First-principles data

HSE06 gives Cu on the Al site in zinc blende AlP (F-43m) (defect charge of -2) an interatomic separation r(Cu-P) for the 4 P atoms closest to Cu of 2.32 Å and a k_stretch(Cu–P) for the 4 nearest P atoms of 3.5 eV/Å².
HSE06 gives Cu on the In site in InP (defect charge of -2) an interatomic separation r(Cu-P) for the 4 P atoms closest to Cu of 2.35 Å and a k_stretch(Cu–P) for the 4 nearest P atoms of 2.7 eV/Å².